Calculated properties

When Rh₄Be₃Si [I4/mmm] is calculated with r²SCAN, the heat of formation is -0.8 eV per atom.